[PET-MAD-S 1.6 (machine-learned potential)] BaAsF in Cmcm, biaxial ε_∥ = -1%, (001) plane: lowest zone-center optical phonon frequency (negative if imaginary) = 75.85 cm-1